Relaxed structures from a DFT study of the aqueous cleavage of the Ge-Ge bond of Ge(GeH3)(OH)2-GeH3 (a cluster model of germanium) by HF2⁻; no further explicit waters

They can include metastable forms and fragments. Learned potentials proposed many of the starting structures.

The reactants' complex (2 F, 3 Ge, 9 H and 2 O atoms, charge -1, singlet), relaxed in B3LYP-D4 in a continuum of water:
16
pbc="F F F"
O -0.041 0.584 -1.718
Ge -0.076 0.498 0.105
O -1.738 -0.124 0.532
Ge 1.596 -1.131 0.849
Ge 0.021 2.801 0.898
F -1.927 -2.507 -0.773
F -0.566 -1.955 -2.525
H -0.163 -0.318 -2.095
H -1.866 -1.021 0.143
H 1.229 -2.54 0.342
H 2.984 -0.745 0.302
H 1.658 -1.154 2.39
H -0.133 2.823 2.43
H 1.382 3.414 0.519
H -1.111 3.626 0.256
H -1.25 -2.251 -1.655

The products' complex (2 F, 3 Ge, 9 H and 2 O atoms, charge -1, singlet), relaxed in B3LYP-D4 in a continuum of water:
16
pbc="F F F"
O 1.589 -2.721 -1.078
Ge 0.456 -1.365 -0.624
O -0.519 -1.695 0.878
Ge 0.22 0.643 -1.982
Ge -1.112 1.739 1.958
F 1.855 -0.632 0.492
F -0.895 -2.264 -1.608
H 2.445 -2.554 -0.654
H -2.333 1.198 1.197
H 1.273 1.703 -1.616
H -1.19 1.229 -1.78
H 0.385 0.254 -3.465
H -1.499 3.042 2.684
H 0.027 2.026 0.967
H -0.645 0.702 2.993
H -0.056 -1.307 1.637

An intermediate (2 F, 3 Ge, 9 H and 2 O atoms, charge -1, singlet), relaxed in B3LYP-D4 in a continuum of water:
16
pbc="F F F"
O -1.428 -1.781 0.689
Ge -0.255 -0.6 -0.087
O -0.92 0.747 1.308
Ge 2.04 -0.666 0.754
Ge -1.098 0.768 -1.925
F 0.186 -2.023 -1.39
F 0.156 2.842 1.228
H -1.345 -2.622 0.213
H -0.812 0.397 2.206
H 3.001 -0.055 -0.288
H 2.198 0.116 2.075
H 2.47 -2.129 0.996
H 0.031 1.02 -2.947
H -2.228 0 -2.645
H -1.651 2.131 -1.46
H -0.344 1.855 1.273

An intermediate (2 F, 3 Ge, 9 H and 2 O atoms, charge -1, singlet), relaxed in B3LYP-D4 in a continuum of water:
16
pbc="F F F"
O -0.568 0.651 2.927
Ge 0.064 -0.221 1.497
O 0.835 1.149 0.625
Ge -1.359 -1.756 0.24
Ge 0.969 0.287 -2.541
F 1.493 -1.092 2.158
F 0.282 3.514 1.042
H -1.176 0.106 3.453
H 0.916 0.951 -0.372
H -2.374 -0.882 -0.504
H -0.434 -2.518 -0.713
H -2.03 -2.679 1.265
H 1.553 1.118 -3.776
H -0.393 -0.117 -3.273
H 1.732 -1.069 -2.908
H 0.491 2.558 0.879
